Simulation summary

r²SCAN run on Fe3Au2 [I4/mmm] finished: total m_s (with SOC) = 9.08 μB per formula unit
r²SCAN run on SrPt2SnSb [P21/m] finished: unscreened Drude ħω_p = 4.74 eV, smallest eigenvalue of the unscreened plasma frequency tensor = 3.98 eV, ħω of the lowest plasmon = 12.78 eV, negative of the ratio of the real to the imaginary part of the permittivity at 633 nm = 0.42, absorptance averaged over the solar spectrum in the opaque limit = 41 %, visible light transmission (VLT) through a 10 nm film = 38 %
r²SCAN run on Y2ZrRh3 [P-3m1] finished: unscreened plasma frequency = 4.60 eV, rms band velocity at the Fermi level = 5.31 ×10⁵ m/s, interconnect figure of merit ρλ = 13.4 ×10⁻¹⁶ Ω m², smallest intraband plasma frequency = 4.44 eV, maximum plasma energy ħω_p = 4.68 eV, ρ_0λ along the best axis = 13.0 ×10⁻¹⁶ Ω m²
r2SCAN+U run on Ni2ScAsO6 [R3] finished: conduction-band density-of-states effective mass = 2.2 m₀, N_c at 300 K = 8.3e+19 per cm³, separation between the lowest conduction band and the next one of the same spin = 0.33 eV, energy separation to the opposite-spin conduction band minimum = 0.15 eV, valence-band hole effective mass = 7.0 m₀, hole density-of-states effective mass = 11 m₀